| Formula | System | Method | Remark | Result |
|---|---|---|---|---|
| bare β-Si3N4(0001) | surface Si atom (bonded to 3 N, and to F of the adsorbate; 0.2 Å below the adsorbate-free surface's top heavy atom; one of 2 alike) beside reacted XeF2 (split into Xe (on Si) and 2 × F (on Si)), coverage 0.67 per nm² | HSE06 ΔSCF on r²SCAN+rVV10 geometries | its lab check passed, but had no case like this; the surface is metastable, as it has a lower form; other products may be lower; functionals disagree widely | Si 2p3/2 core ionization energy (relative to the vacuum level of the surface with no adsorbate, calibrated using one experimental peak) 107.77 eV; binding energy offset of the silicon 2p3/2 photoemission peak from the substrate's own peak 0.96 eV |
| α-cristobalite SiO2(101) surface with 2.4 OSi(CH3)3 and 2.4 OH groups per nm² | Si atom (bonded to 2 Cl, and to O of the surface) of intact adsorbed SiCl2, coverage 0.61 per nm² | r²SCAN ΔSCF on r²SCAN+rVV10 geometries | its lab check passed, but had no case like this; one of several forms of this termination; at best metastable, as a reacted form is lower | Si 2p3/2 core ionization energy (relative to the vacuum level of the surface with no adsorbate, calibrated using one experimental peak) 106.97 eV; binding energy offset of the silicon 2p3/2 photoemission peak from the substrate's own peak -0.87 eV; initial-state contribution to the substrate-referenced silicon 2p3/2 binding-energy shift -0.47 eV; Si 2p3/2 XPS shift due to final-state effects, measured from the substrate's own peak -0.40 eV |